## Ti₂Nb₂FeAl₇ (space group Imm2)
r²SCAN results
formation energy: -0.35 eV/atom

## ordered CdS₀.₇₅Se₀.₂₅ (space group Pm), +4.5% [100]/[001] shear strain
r²SCAN results
calculated band gap: 1.37 eV

## C₇H₅P (space group Pc)
evGW0@r²SCAN results
calculated band gap: 5.36 eV

## ordered Sn₃.₅Si₀.₅Pb₃ (space group R3m)
LDA results
calculated band gap: 0.00 eV

## anti-CdI2-type Ti₂O (space group P3̄m1), under uniaxial strain of -3% in the [11̄00] direction, other dimensions fixed
r²SCAN results
mean distance to the nearest neighbour: 2.103 Å
shortest distance from O to its first shell of neighbours: 2.103 Å
longest distance from O to its first shell of neighbours: 2.143 Å

## CdGeCl₄ (space group C2/m)
rev-vdW-DF2 results
mean electron effective mass: 0.63 m_e

## Ba₃Cu (space group Cmmm)
r²SCAN+rVV10 results
density of states within about 0.2 eV of the Fermi level: 1.414 states/eV per atom
mean Fermi velocity: 2.121 10⁵ m/s

## Ni₂P (space group P4₂/mnm)
r²SCAN results
density of states within about 0.2 eV of the Fermi level: 0.730 states/eV per atom

## D022 VPt3 (space group I4/mmm)
HSE06 results
density of states within about 0.2 eV of the Fermi level: 0.600 states/eV per atom
spin polarisation near the Fermi level: 56.16 %
shear modulus (Hill average): 111.9 GPa
Young's modulus (Hill average): 287.6 GPa
elastic constant C11: 331.2 GPa
elastic constant C12: 170.9 GPa

## MoSbO5 (space group C2/c), at 4 GPa
r²SCAN results
density of states within about 0.4 eV of the Fermi level: 0.150 states/eV per atom

## Sc₄ZrCd₅ (space group P4/mmm)
PBEsol results
lowest optical phonon at the zone centre (negative if imaginary): 56.28 cm⁻¹

## Pb₂LiCuS₂F₂ (space group P4̄m2), biaxial ε_∥ = -1.2%, (001) plane
r²SCAN results
hole mass (harmonic mean over directions): 1.231 m_e
energy relative to the unstrained cell: 1.879 meV/atom
mean in-plane stress, positive in tension: -1.295 GPa